Q: What does CCSD(T)//PBE0-D3(BJ) give for the gas-phase reaction AlH2(EtCp) → AlH2(cyclo[C(CH2)CHCHCHCH]) + CH3 (remark: not checked against measurements)?
A: The ΔH_298K of reaction is 318.8 kJ mol⁻¹.

Q: What does r2SCAN-D4//PBE0-D3(BJ) give for the gas-phase reaction Cu(hfac)(vtms) + H2O → Cu(OH)(vtms) + Hhfac (hfac: hexafluoroacetylacetonato, vtms: vinyltrimethylsilane) (remark: not checked against measurements)?
A: The ΔH_298K for the reaction is 128.4 kJ mol⁻¹.

Q: What does PBE0-D3(BJ) give for the gas-phase reaction WCp2H2 + H2 → WCpH3 + CpH (remark: not checked against measurements; a ground state's spin is unsure)?
A: The ΔH_298K for the reaction is 328.7 kJ mol⁻¹ and the ΔS of reaction at T = 298 K and p = 1 bar is 113 J/(mol K).

Task: estimate the ωB97M(2)//PBE0-D3(BJ) result for the gas-phase reaction GeCl3(NMe2) → GeHCl3 + MeN=CH2 (remark: not checked against measurements).
Answer: ΔH_298K for the reaction 121.6 kJ mol⁻¹

Q: What does CCSD(T)//PBE0-D3(BJ) give for the gas-phase reaction SiMe4 + NH3 → SiMe3(NH2) + CH4?
A: The ΔH_298K for the reaction is -57.4 kJ mol⁻¹.

Task: estimate the PW6B95-D3(BJ)//ωB97X-D3(BJ) result for the gas-phase reaction Al(CH3CH(CH3)O)(CH3)2 + cyclo[NHSiH2NHSiH2] → Al(cyclo[NSiH2NHSiH2])(CH3CH(CH3)O)(CH3) + CH4 (second reactant: a molecular model of a silazane ring of two Si; surface modeled: silicon nitride) (remark: not checked against measurements; a structure keeps a stray imaginary mode).
Answer: 298 K reaction enthalpy -122.3 kJ mol⁻¹

Task: estimate the r2SCAN-D4//ωB97X-D3(BJ) result for the bimolecular gas-phase insertion step SiF₂ + TiF₄ → Ti(SiF₃)F₃ (remark: the same calculation in ωB97M-V missed its lab check on transition metals' reaction enthalpies).
Answer: 298 K reaction enthalpy -85.0 kJ mol⁻¹

Task: estimate the PBE0-D3(BJ) result for the gas-phase reaction WO2I → WO2 + I (remark: not checked against measurements).
Answer: ΔH_298K of reaction 336.7 kJ mol⁻¹ and molar reaction entropy at 298 K, 1 bar 107 J/(mol K)

Q: What does PW6B95-D3(BJ)//ωB97X-D3(BJ) give for the gas-phase reaction Hf(CH3O)3Cp + B(OH)(OSiH3)2 → Hf(OB(OSiH3)2)(CH3O)3 + CpH (second reactant: a molecular model of boron's hydroxyl; surface modeled: silica) (remark: not checked against measurements)?
A: The 298 K reaction enthalpy is 1.6 kJ mol⁻¹.

Q: What does PBE0-D3(BJ)//ωB97X-D3(BJ) give for the oxidative addition W(CO)₅(g) + CH₃OH(g) → WH(CH₃O)(CO)₅(g) (remark: the same calculation in ωB97M-V missed its lab check on transition metals' reaction enthalpies)?
A: The 298 K reaction enthalpy is 13.0 kJ mol⁻¹.

Q: What does CCSD(T)//PBE0-D3(BJ) give for the gas-phase reaction InH2(OEt) → InH3 + MeCHO (remark: not checked against measurements)?
A: The ΔH_298K for the reaction is 101.7 kJ mol⁻¹.

Task: estimate the CCSD(T)//PBE0-D3(BJ) result for the gas-phase reaction TiMe4 + HF → TiMe3F + CH4 (remark: not checked against measurements).
Answer: ΔH_298K for the reaction -226.9 kJ mol⁻¹